Calculations on YFBr2 (P63/mmc) with B3PW91 yield a calculated band gap E_g of 5.45 eV.
With DFT-HSE06, we obtain for CsSnSb (R3m) a calculated band gap E_g of 0.61 eV.
With DFT-HSE06, we obtain for aluminum phosphate (P2_1, No. 4) (remark: without LO-TO splitting) a highest optical phonon frequency at Γ of 1282 cm-1.
Calculations on VCr3B8 (P6/mmm) with DFT-PBEsol yield a heat of formation of -0.48 eV per atom.
With DFT-HSE06, we obtain for In2GaPAs2 (Imm2, No. 44) a calculated direct band gap of 0.791 eV and a directionally averaged hole effective mass (harmonic mean) of 0.120 mₑ.
With DFT-PBEsol, we obtain for Li4HgSb2 (R-3m, No. 166) a volume of 25.3 Å3/atom.
Calculations on SnPbSeTe (C2) with WC yield a heat of formation of -0.42 eV per atom.
With PBEsol+D3(BJ), we obtain for SrCaMgS3 (C2/c) a volume of 21.6 Å3/atom.
Calculations on YLuNbAsO8 (I-4m2, No. 119) with LDA+U yield an effective mass of electrons of 0.61 mₑ.
Calculations on YRhInGa4 (P4/mmm, No. 123) with SevenNet-0 (machine-learned potential) yield a volume of 19.4 Å3/atom.
With MACE-MPA-0 (machine-learned potential), we obtain for potassium metagallate (P6_3/mmc, No. 194) (remark: without LO-TO splitting) a highest optical phonon frequency at Γ of 555 cm-1.
With DFT-HSE06, we obtain for CaCdC4N4S4 (C2) (remark: without LO-TO splitting) a highest optical phonon frequency at Γ of 2112 cm-1.